{"compound": "CdHg2Zn2Se5", "space_group": "I-4m2, no. 119", "system": "-2% biaxial strain parallel to (001)", "method": "Stillinger-Weber (force field)", "minimum optical phonon frequency ω_min at the Γ point (imaginary modes negative) [1/cm]": 40.16}
{"compound": "BaPdTe", "space_group": "F-43m, no. 216", "method": "DFT (PBEsol)", "minimum optical phonon frequency ω_min at the Γ point (imaginary modes negative) [1/cm]": 55.09}
{"compound": "CaZr2Ni2", "space_group": "I4/mmm, no. 139", "method": "hybrid DFT (HSE06)", "minimum optical phonon frequency ω_min at the Γ point (imaginary modes negative) [1/cm]": 120.8}
{"compound": "LuSnSbO6", "space_group": "P312, no. 149", "method": "DFT (PBEsol)", "minimum optical phonon frequency ω_min at the Γ point (imaginary modes negative) [1/cm]": 116.9, "average ε_∞": 4.169, "directionally averaged long-wavelength refractive index": 2.042, "birefringence Δn (n_e − n_o)": -0.120}
{"compound": "Mg2NiAu3", "space_group": "R-3m", "method": "DFT (r2SCAN)", "minimum optical phonon frequency ω_min at the Γ point (imaginary modes negative) [1/cm]": -38.88}
{"compound": "CsRbZnTe", "space_group": "F-43m, no. 216", "method": "DFT (PBEsol)", "minimum optical phonon frequency ω_min at the Γ point (imaginary modes negative) [1/cm]": 40.35, "average ε_∞": 6.802, "directionally averaged long-wavelength refractive index": 2.608, "birefringence Δn (n_e − n_o)": 0.000}
{"compound": "BiSbAlS4Br", "space_group": "Cm", "system": "-2.4% biaxial strain in the (001) plane", "method": "rVV10", "minimum optical phonon frequency ω_min at the Γ point (imaginary modes negative) [1/cm]": 53.19}
{"compound": "WCu3", "space_group": "Pm-3m, no. 221", "method": "CHGNet 0.3.0 (machine-learned potential)", "minimum optical phonon frequency ω_min at the Γ point (imaginary modes negative) [1/cm]": 109.6}
{"compound": "ilmenite LiNbO3", "system": "+4.5% shear, axes [1-100] and [11-20]", "method": "DFT (r2SCAN)", "minimum optical phonon frequency ω_min at the Γ point (imaginary modes negative) [1/cm]": 164.7}
{"compound": "CdHgS2", "space_group": "R3m", "method": "DFT (PBEsol)", "minimum optical phonon frequency ω_min at the Γ point (imaginary modes negative) [1/cm]": 30.72, "lattice thermal conductivity κ_⊥ (normal to c) at 300 K [W/(m·K)]": 2.656}
{"compound": "Na2LiRhH6", "space_group": "P-3m1", "system": "-1.6% biaxial strain in the (0001) plane", "method": "AM05", "minimum optical phonon frequency ω_min at the Γ point (imaginary modes negative) [1/cm]": 135.9}
{"compound": "Sc6Bi2PS3", "space_group": "C2/m, no. 12", "method": "hybrid DFT (HSE06)", "minimum optical phonon frequency ω_min at the Γ point (imaginary modes negative) [1/cm]": 75.72}